sillenite-type bismuth silicon oxide, r2SCAN-optimized structure | HISS | calculated least direct gap 4.47 eV